{"formula": "ScInOSe2", "sg": "P4/nmm", "xc": "PBEsol", "lowest optical phonon at the zone centre (negative if imaginary) [cm⁻¹]": 25.91}
{"formula": "rhombohedral BiOsBa2O6", "sg": "#148", "case": "uniaxial strain ε = +0.75% along [1-100]", "xc": "r2SCAN", "remark": "not the ground state", "lowest optical phonon at the zone centre (negative if imaginary) [cm⁻¹]": 50.66}
{"formula": "orthorhombic IrCoHf2Zr2Si4", "sg": "#21", "xc": "MACE-MPA-0 (machine-learned potential)", "lowest optical phonon at the zone centre (negative if imaginary) [cm⁻¹]": 56.40}
{"formula": "A15 PtTi3", "case": "ε_biax = +1% in the (111) plane", "xc": "HSE06", "lowest optical phonon at the zone centre (negative if imaginary) [cm⁻¹]": 116.0}
{"formula": "C3S2", "sg": "Cmce", "xc": "optPBE-vdW", "lowest optical phonon at the zone centre (negative if imaginary) [cm⁻¹]": 24.76}
{"formula": "tetragonal Al8NiSc2", "sg": "#123", "xc": "PBEsol", "lowest optical phonon at the zone centre (negative if imaginary) [cm⁻¹]": 129.8, "resistivity from phonons at 300 K (in the basal plane) [μΩ cm]": 7.743, "resistivity from phonons at 300 K (along c) [μΩ cm]": 23.61, "electron-phonon coupling constant λ": 0.209, "electrons' mean free path at 300 K [nm]": 15.63}
{"formula": "trigonal HfCs2F6", "sg": "#164", "xc": "r2SCAN", "lowest optical phonon at the zone centre (negative if imaginary) [cm⁻¹]": 56.95, "mean electronic relative permittivity": 2.237, "long-wavelength refractive index (mean over directions)": 1.496, "birefringence (extraordinary less ordinary index)": -0.024}
{"formula": "BaRhSi3", "sg": "I4mm", "xc": "PBEsol", "lowest optical phonon at the zone centre (negative if imaginary) [cm⁻¹]": 136.5, "resistivity from phonons at 300 K (in the basal plane) [μΩ cm]": 23.83, "resistivity from phonons at 300 K (along c) [μΩ cm]": 21.29, "electron-phonon coupling constant λ": 0.366, "electrons' mean free path at 300 K [nm]": 8.790}